Simulation summary

| Formula | Symmetry | Theory | Total magnetic moment per atom [μB per atom] |
|---|---|---|---|
| BaMgTiF7 | P21/c | r²SCAN+U | 0.10 |
| Bi5VTi10 | I422, tetragonal | DFT (r2SCAN) | 0.00 |
| PdKH2Cl8 | P-1, triclinic | r²SCAN+rVV10 | 0.08 |
| Tutton salt Rb2Mn(SO4)2·6H2O | - | r²SCAN+U | 0.16 |
| ZrPu2Ca3N6 | C2/m, monoclinic | DFT (r2SCAN) | 0.67 |
| Fe2La2O7 | Fd-3m, cubic | r²SCAN+U | 0.73 |
| NpAc2Cs3S6 | C2/m, monoclinic | r²SCAN+rVV10 | 0.00 |
| WCr3Li2O8 | Cc, monoclinic | r²SCAN+U | 0.29 |